GGA-PBEsol gives Be$_2$PAt (space group I$\bar{4}$2d) a θ$_D$ from elastic constants of 312.0 K.
GGA-PBEsol gives Sr$_2$Au$_4$ZnGaIn$_2$ (space group C222) a θ$_D$ from elastic constants of 139.0 K.